First-principles data

Compound	Symmetry	observed	Theory	Result
SnGeF6	P3	-	DFT (r2SCAN)	net magnetic moment μ 0.00 μ_B/atom
Sc2RhH2	I4/mmm	-	r2SCAN+rVV10, for the best-conducting or the mean polarisation	energy of the lowest-lying plasmon mode for the most conducting or the mean polarization 11.71 eV
sodium sulfate	C2	Na2SO4 (II): formation enthalpy = -330.9 kcal/mol (298 K)	DFT (r2SCAN)	E_form -1.90 eV/atom
wolframite-type magnesium tungstate	P2/c	-	DFT (r2SCAN)	optical dielectric constant calculated with r2SCAN 4.10
CsRbBr5Cl	R3m	-	r2SCAN+rVV10	volume per atom 33.6 Å^3/atom
Br4Cl3F	Amm2	-	an independent-particle absorption spectrum (r2SCAN+rVV10, shifted to HSE06's gap)	optical birefringence at 589 nm 1.379; n(589 nm) 2.38; theoretical offset of the absorption edge above E_g 0.18 eV
CaNiAl	Cmcm	-	a learned potential, which relaxed it where DFT didn't	V (MLIP-relaxed) 19.01 Å^3/atom; energy of formation from structural optimisation using only a machine-learning force field -0.365 eV/atom; energy above hull after MLIP-only relaxation 83 meV/atom
Ba2HfS4	I4/mmm	-	r2SCAN+rVV10	E_form -2.26 eV/atom
ScMgP8	P-1	-	DFT (r2SCAN)	E_form -0.48 eV/atom
BaPdP	P-6m2	-	optB86b-vdW	density 6.32 g/cm³; decomposition energy (negative if stable) 35 meV/atom; DOS(E_F) 0.48 per eV per atom
sodium tin bromide	R3c	-	DD-r2SCANH with spin-orbit coupling	theoretical E_gap 3.68 eV
Pb2Os(CN)6	P-3	-	r2SCAN+rVV10	net magnetic moment μ 0.00 μ_B/atom